Computed values

## Ir at the Σ3 (112)[11̄0] symmetric tilt grain boundary of bcc Mo, substitutional at the most compressed Mo site, one solute per 0.73 nm²
r²SCAN results
remark: this method missed its lab check
segregation energy relative to a substitutional site in bulk Mo (negative = favorable segregation): -0.18 eV